Computed values

- VCuAs [P4/nmm]: HSEsol computed electronic band gap 0.00 eV
- InGaAlN3 [P3m1]: HSE06 computed electronic band gap 1.98 eV